DFT results

1. BaAu₄Si₂ (Cmmm, no. 65): r2SCAN meta-GGA stiffness coefficient c11 145 GPa, stiffness coefficient c12 65.7 GPa, stiffness coefficient c13 37.3 GPa, stiffness coefficient c22 96.7 GPa, stiffness coefficient c23 58.4 GPa, stiffness coefficient c33 135 GPa
2. Ca2YIrO6 (P21/c): r2SCAN meta-GGA Ir magnetic moment 0.86 μB
3. C₉H₁₃N₅S₂ (P-1, no. 2): r²SCAN+rVV10 volume 9.4 Å3/atom
4. Li₄PdIrO₆ (C2, no. 5): r²SCAN shifted to the HSE06 gap calculated excess of the optical onset over the energy gap 0.00 eV, threshold energy for direct absorption of 10 per micrometer 1.68 eV, direct contribution to the absorption coefficient at 589 nm 1.1 per μm, ideal solar cell efficiency η (thickness L = 0.5 μm, direct absorption) 27.2 %
5. BaNb2O6 (C2221): r2SCAN meta-GGA conduction-band effective mass 1.50 m₀
6. La₂OSe₂ (Pnma, no. 62): r²SCAN+rVV10 stiffness coefficient c11 71.5 GPa, stiffness coefficient c12 41.9 GPa, stiffness coefficient c13 34.5 GPa, stiffness coefficient c22 127 GPa, stiffness coefficient c23 46.8 GPa, stiffness coefficient c33 128 GPa
7. Sn₂Sb₂Te₅ (P-3m1, no. 164): r²SCAN+rVV10 shear modulus 23.8 GPa, modulus of elasticity 58.4 GPa, Poisson's ratio ν 0.23, D_calc 6.39 g/cc, K 34.3 GPa, universal elastic anisotropy (AU) 1.7
8. Tl₂PbNpF₈ (I-4m2, no. 119): r2SCAN meta-GGA size of the spin moment per neptunium atom with spin-orbit interaction included 2.53 μB, total spin mag. moment incl. SO coupling 2.88 μB per formula unit